When an O atom (bonded to 2 In, 1 Ga and 1 Zn at 1.92 to 2.29 Å) in low-density non-crystalline InGaZnO4 (mass density 4.75 g/cm³) (defect-free, melt-quenched sample 1) is calculated with HSE06 on r²SCAN geometries (remark: such values missed their lab check; a learned potential made the glass), the quadrupole coupling C_Q of ¹⁷O is -2.24 MHz.